Calculated properties

Zr3Ru2IrGa3 [P-62m]; DFT-r2SCAN; ε2^inter(0.5 eV): 69; ε2^inter(0.75 eV): 42; ε2^inter(1 eV): 37; ε2^inter(1.25 eV): 22; ε2^inter(1.5 eV): 18; ε2^inter(2 eV): 16
RbPdI2Br6 [P1, no. 1]; r²SCAN+rVV10; Pd spin moment magnitude (with SOC): 0.41 μ_B
C8H11N7O5 [P-1, no. 2]; r²SCAN+rVV10 shifted to the HSE06 gap; zero-frequency electronic refractive index: 1.75; electronic part of the relative permittivity (εel): 3.06; refractive index at a wavelength of 589 nm: 1.80; double refraction at long wavelengths: 0.400; birefringence Δn at 589 nm: 0.462; reciprocal dispersive power: 18
Sr2Pt2Ag [C2/c, no. 15]; DFT-r2SCAN; average Bader volume of Sr: 19.0 Å³; average Bader volume of Pt: 28.5 Å³; average Bader volume of Ag: 25.1 Å³